First-principles data

| Crystal | Space group | Case | Functional | Remark | Surface energy per unit area [J m-2] |
|---|---|---|---|---|---|
| MgRh₂Zn₂ | P4/mbm, No. 127 | (100)-oriented surface, thickness t = 3.4 Å | HSE06 hybrid DFT | doubtful: it includes the strain energy of another functional's geometry | 1.28 |
| TiSi₂C₃ | P3m1, No. 156 | (112̄0)-oriented surface, thickness t = 6.3 Å | vdW-DF3-opt1 | doubtful: it includes the strain energy of another functional's geometry | 2.48 |
| LaRuSbO₆ | P312, No. 149 | (112̄0)-oriented surface, thickness t = 10.5 Å | r2SCAN meta-GGA | doubtful: the cells may be in different spin or electronic states, so their differences needn't come from the stated change | 1.28 |
| Zr₂Ag₃ | I4/mmm, No. 139 | (110)-oriented surface, thickness t = 9.5 Å | DFT-LDA | doubtful: it includes the strain energy of another functional's geometry | 1.65 |
| Be₂ZnTe₃ | Cc, No. 9 | (010)-oriented surface, thickness t = 18.3 Å | r2SCAN meta-GGA | - | 0.39 |
| Cu₂ZrF₈ | I422, No. 97 | (101)-oriented surface, thickness t = 9.4 Å | r2SCAN+D3(BJ)-ATM | - | 0.59 |
| BaSrZnAl | R3m, No. 160 | (112̄0)-oriented surface, thickness t = 4.5 Å | DFT-LDA | doubtful: it includes the strain energy of another functional's geometry | 0.61 |
| In₂GaNSb₂ | P3m1, No. 156 | (112̄0)-oriented surface, thickness t = 6.2 Å | MACE-MPA-0 (machine-learned potential) | - | 0.26 |